DFT results

Formula & System & Method & Remark & Bader charge of C (with the core hole, counting its charge) [e] & Adsorbate's gain of Bader electrons with the core hole (which overstates the charge transfer) \\
\hline
hydroxylated monoclinic HfO2(001), with 7.6 bridging OH per nm² & C atom (bonded to 2 O and C) of intact adsorbed acetic acid, coverage 0.95 per nm² & r2SCAN on r2SCAN+rVV10 geometries & at best metastable, as a reacted form is lower; less sure, as electrons probably drifted into a level that the hole pulls down & 0.48 & 0.29 \\